hydroxylated m-ZrO2(-111) with 4.5 × 10¹⁴ bridging OH/cm², reaction [C6H5N]H* + HfCl4 → [C6H5N]HfCl3* + HCl at a full inhibitor layer of aniline (bound by aniline + OH* → C6H6N* + H2O; 2.3 per nm²), in-plane cell area 1.33 nm², pressure of the gas 10 Pa by transition-state theory on ωB97M-V//r²SCAN+rVV10 (remark: not checked against measurements; a higher saddle may lie on the way; from a constrained structure, not a true saddle; the true top may be higher; with estimated vibrations) -> log10 k_fwd (k_fwd in s⁻¹, adsorbed reactant) at 250 °C -1.1
romarchite (tin monoxide), Rh(Sn), dopant-favourable growth limit, (Δμ_Rh, Δμ_Sn) = (-1.33, 0) eV with respect to the elements by r²SCAN+rVV10 with HSE06 band edges (remark: an unsure finite-size correction; not checked against measurements) -> formation energy (charge 0, Fermi level at VBM) 4.20 eV, formation energy (charge -1, Fermi level at VBM) 4.39 eV, E_form (E_F at midgap) 4.20 eV
amorphous InGaZnO4 (cooled at 270 K/ps), O atom (bonded to 2 In and 1 Ga; 3.01 Å from the defect) at an O vacancy holding two H (charge 0; as two H on metals; the missing O was bonded to 2 In, 1 Ga and 1 Zn; nearest metals Ga at 1.8 Å, In at 2.2 Å, In at 2.3 Å, Zn at 2.3 Å and In at 3.6 Å) by r²SCAN (remark: such values missed their lab check; a learned potential made the glass) -> ¹⁷O quadrupole coupling constant (C_Q) 4.72 MHz, EFG asymmetry parameter η 0.75
amorphous In-Ga-Zn oxide (In:Ga:Zn = 10:1:1), O atom (bonded to 3 In; 1.92 Å from the defect) at interstitial H (charge -1; as a hydroxyl; nearest metals Ga at 2.4 Å, In at 2.8 Å, In at 3.0 Å, In at 3.1 Å and In at 3.1 Å) by HSE06 on r²SCAN geometries (remark: such values missed their lab check; a learned potential made the glass; metals trap two of the electrons, and in HSE06 such forms are almost never as stable as charge +1; includes a lasting rearrangement of the glass) -> ¹⁷O quadrupole coupling constant (C_Q) 3.91 MHz
hydroxylated monoclinic HfO2(-111), with 2.3 terminal OH and 2.3 bridging OH per nm², N atom (in C6H17HfN2; bonded to 2 C and Hf, and to Hf of the surface) of the adsorbed product of the step O-Hf(NEtMe)3* → O-HfH(NEtMe)2* + MeN=CHMe (earlier: Hf(NEtMe)4 binds at O-H and loses NEtMe as HNEtMe), coverage 0.76 per nm² by r²SCAN+rVV10 (remark: the product may have lower forms) -> d(N–C) 1.48 Å, d(N–Hf) 2.17 Å, nitrogen–hafnium bond distance to the surface 2.39 Å, vertical distance above the highest heavy atom of the adsorbate-free surface 0.6 Å
bare (100) face of TiN, tetrakis(dimethylamido)zirconium adsorbed on a full inhibitor layer of aniline (bound by aniline → C6H6N* + ½ H2; 4.5 per nm²), less one molecule per cell,, 1.78 nm² surface unit cell by r²SCAN+rVV10 (remark: not checked against measurements) -> E_ads of the molecule (negative = bound) -0.77 eV
the reaction Ru(C2H5)(CO)* → Ru(CO)* + C2H5* on Ru(0001) by optB88-vdW//rev-vdW-DF2 (remark: the same calculation in rev-vdW-DF2 missed its lab check) -> barrier height from the adsorbed reactant to the transition state 0.54 eV
amorphous Si3N4 with 4.3 NH2 and 4.3 NH per nm², inhibitor layer of butylamine (bound by BuNH2 → C4H11N*), 1.16 nm² cell by r²SCAN+rVV10 (remark: this method missed its lab check on layers' densities and losses; another form might fill its gaps; one patch of a glass that a learned potential made; sensitive to the site; the slab has a lower form) -> differential reaction energy per molecule between coverages of 0.9 and 1.7 nm⁻² -0.66 eV, differential reaction energy per molecule between coverages of 1.7 and 2.6 nm⁻² 0.39 eV
amorphous SiO2 surface bearing 4.1 OH groups per nm², reaction O-SiH2I* + H2O → O-SiH2(OH)* + HI (co-reactant's ligand exchange; following O-H* + SiH2I2 → O-SiH2I* + HI; the grafted Si is bonded to one O of the surface), surface cell area 1.45 nm² by transition-state theory on ωB97M-V//r²SCAN+rVV10 (remark: r2SCAN+rVV10 missed its lab check on barriers; one patch of a glass that a learned potential made) -> decadic logarithm of the rate per available site in 1/s, from the gas phase over the barrier, at 1 Torr and 100 °C -3.0, decadic logarithm of the rate per available site in 1/s, from the gas phase over the barrier, at 1 Torr and 200 °C -2.2, decadic logarithm of the rate per available site in 1/s, from the gas phase over the barrier, at 1 Torr and 300 °C -1.7, decadic logarithm of the rate per available site in 1/s, from the gas phase over the barrier, at 1 Torr and 400 °C -1.3, log10 k (s⁻¹) for barrier crossing from the adsorbed state, 100 °C 1.7, log10 k (s⁻¹) for barrier crossing from the adsorbed state, 200 °C 3.7
Ga2Se3 analogue of monolayer α-In2Se3, at +2% biaxial strain, in a form with sixfold metals and the middle anion moved along a lattice vector, on the polar form's lattice by r²SCAN+rVV10 (remark: not checked against measurements) -> E − E_polar -3.08 meV per 5-atom cell
the aqueous cleavage of the Si-O bond of Si(OH)3-OSiF3 (a cluster model of SiO2) by water, 3 further explicit waters, in pure water, associative path by ωB97M-V/SMD//B3LYP-D4 (remark: this method missed its lab check) -> free energy of the pre-reaction complex with respect to the isolated reactants at 25 °C 7.9 kJ mol⁻¹, ΔG_TS1 relative to the sum of the isolated reactants (Si–O bond making, T = 25 °C) 40.3 kJ mol⁻¹, Gibbs free energy of the first intermediate (adduct) relative to the separated reactants at 25 °C 29.5 kJ mol⁻¹, relative free energy at 25 °C of the adduct formed as the second intermediate, with the sum of the isolated reactants set to zero 52.9 kJ mol⁻¹, relative Gibbs energy of TS3 (Si-O scission, 25 °C, separated reactants = 0) 73.5 kJ mol⁻¹, free energy of the product complex with respect to the isolated reactants at 25 °C 23.0 kJ mol⁻¹
step in which surface-bound cyclopentadienyl reacts with one O adatom to leave the CCHCHCHCH ring and OH bound to Mo(111) by RPBE//rev-vdW-DF2 (remark: not checked against measurements) -> ΔE_rxn (species adsorbed separately) 0.50 eV
gaseous SiH3OCH3 by ωB97X-D3(BJ) -> magnitude of the dipole moment 1.22 D
AlN (aluminum nitride) (space group P63mc), ordered alloy with Be on 1 of 8 Al sites, wurtzite phase, neutral Al7BeN8 cell with P3m1 symmetry, sheared on the (10-10) plane in the [-12-10] direction, all other stresses relaxed to zero by r²SCAN -> true (Cauchy) shear stress when sheared by 1.4% 1.36 GPa, true (Cauchy) shear stress when sheared by 3.5% 3.37 GPa, true (Cauchy) shear stress when sheared by 7% 6.92 GPa, true (Cauchy) shear stress when sheared by 10.5% 10.2 GPa, true (Cauchy) shear stress when sheared by 14% 13.1 GPa, true (Cauchy) shear stress when sheared by 17.5% 15.4 GPa
gaseous SeEtF, name: ethylfluoroselenium by ωB97M-V without VV10//ωB97X-D3(BJ) (remark: not checked against measurements) -> rotationally averaged electronic polarisability in the static limit 8.16 Å^3
scission of chemisorbed CH3N into adsorbed CH3 and adsorbed N on CsCl-type RuSi(110) with Ru/Si termination by harmonic transition-state theory on r²SCAN+rVV10//rev-vdW-DF2 (remark: the same calculation in rev-vdW-DF2 missed its lab check on barriers) -> log10 of the forward rate coefficient in s⁻¹ at 200 °C -6.9, log10 of the forward rate coefficient in s⁻¹ at 300 °C -3.4, log10 of the forward rate coefficient in s⁻¹ at 400 °C -0.9, log10 k_b (s⁻¹ per site, unit coverages) at 300 °C 2.0
initially bare MgO(100), after adsorbing 5.7 HCl per nm², removal of one surface atom as MgCl2(g), 1.41 nm² cell by RPBE//r²SCAN+rVV10 (remark: not checked against measurements; a rebuilt layer, which a real surface needn't reach; an upper bound) -> minimum removal energy over the sites sampled, any ligands coming from the surface 1.54 eV
reaction GaHBr2(g) + e⁻ → GaHBr⁺(g) + Br⁻(g) + e⁻ by B2GP-PLYP-D3(BJ)//ωB97X-D3(BJ) (remark: not checked against measurements) -> 0 K thermochemical limit for the reaction 7.84 eV
bare Cu(111) slab, Cl atom (bonded to Si; one of 2 alike) of intact adsorbed SiH2Cl2, areal coverage of 1.14 per square nanometer by r²SCAN ΔSCF on r²SCAN+rVV10 geometries (remark: not checked against measurements) -> Cl 2p3/2 binding energy plus the adsorbate-free surface's work function minus the 2p3/2 binding energy of Cl bonded to Si in gaseous SiH2Cl2 -2.36 eV, Cl 2p3/2 initial-state shift vs. Si-bound Cl in SiH2Cl2(g), adsorbate-free surface work function added 0.16 eV, Cl 2p3/2 core-level shift minus its initial-state part, both relative to Cl bonded to Si in gas-phase SiH2Cl2 and with the adsorbate-free surface work function added -2.52 eV
(2×1)-reconstructed Ge(100) carrying one Cl on every dimer atom, etch step (*Ge)GeCl3 + *Ge-Cl → *Ge-*Ge + GeCl4(g), where the two that stay were already bonded before the step (GeCl4 leaving, with a neighbour's Cl; once the site has reacted with 2 HCl), surface unit cell of 1.28 nm² by RPBE//r²SCAN+rVV10 (remark: r2SCAN+rVV10 missed its lab check on desorption; includes the strain of a crowded layer) -> overall reaction energy to the desorbed products -0.95 eV, ΔE_des of the gaseous product -0.65 eV
amorphous Ga2O3 (a-Ga2O3), Ga atom (bonded to 5 O; to 4 O without the defect; 2.56 Å from the defect) at interstitial H (charge -1; as a hydroxyl; nearest metals Ga at 2.6 Å, Ga at 2.6 Å, Ga at 2.8 Å, Ga at 2.9 Å and Ga at 3.1 Å) by r²SCAN (remark: such values missed their lab check; a learned potential made the glass; metals trap two of the electrons, and in HSE06 such forms are almost never as stable as charge +1; includes a lasting rearrangement of the glass) -> ⁷¹Ga NMR quadrupolar coupling parameter C_Q -16.4 MHz, EFG asymmetry parameter η 0.72
a-Al2O3 with an OH site density of 7.2 sites/nm², reaction Mo(MeCp)(CO)2(NO) → Mo(MeCp)(CO)(NO)* + CO (Mo(MeCp)(CO)2(NO) = dicarbonyl(methylcyclopentadienyl)(nitrosyl)molybdenum) at a full inhibitor layer of (dimethylamino)trimethylsilane (bound by SiMe3(NMe2) + H* → SiC3H9* + C2H7N; 2.7 per nm²), less one molecule per cell,, 1.11 nm² surface unit cell by HSE06-D3(BJ)//r²SCAN+rVV10 (remark: not checked against measurements; from a constrained structure, not a true saddle; one patch of a glass that a learned potential made; the slab has a lower form; the true top may be higher) -> E_TS relative to the separated reactants -0.07 eV, activation energy from the adsorbed state 0.86 eV, TS energy on the inhibited surface relative to that on the uninhibited surface, each at its best site -0.19 eV
*CF3 → *CF2 + *F over Co(0001) by harmonic transition-state theory on optB88-vdW//rev-vdW-DF2 (remark: the same calculation in rev-vdW-DF2 missed its lab check on barriers) -> log10 of the forward rate coefficient in s⁻¹ at 200 °C 11.0, log10 of the forward rate coefficient in s⁻¹ at 300 °C 11.4, log10 of the forward rate coefficient in s⁻¹ at 400 °C 11.6, log10 k_b (s⁻¹ per site, unit coverages) at 300 °C 5.4
single Mo-for-Rh substitution 3.3 Å deep in Si-terminated RhSi(011) (MnP prototype), axes chosen so that b < a < c by RPBE on rescaled rev-vdW-DF2 geometries (remark: the same calculation in rev-vdW-DF2 missed its lab check on pure metals) -> Mo-for-Rh substitution energy vs. solid molybdenum and rhodium 1.89 eV